First-principles data

When a C atom (bonded to 3 H and C) of intact adsorbed acetylacetone (enol) on bare Mo(110) (coverage 0.89 per nm²) is calculated with PBEsol ΔSCF on r2SCAN+rVV10 geometries (remark: its lab check passed, but had no case like this), the C 1s binding energy (referenced to the Fermi level, calibrated to one measured line) is 284.99 eV.
When a C atom (bonded to H, 2 C and Ru; one of 9 alike) of intact adsorbed RuCp2 on hydroxylated m-HfO2(-111) slab with 2.3 singly coordinated and 2.3 bridge-bonded OH groups per nm² of surface (coverage 0.76 × 10¹⁴ cm⁻²) is calculated with PBEsol ΔSCF on r2SCAN+rVV10 geometries (remark: its lab check passed, but had no case like this), the C 1s core ionization energy (relative to the vacuum level of the surface with no adsorbate, calibrated using one experimental peak) is 289.67 eV.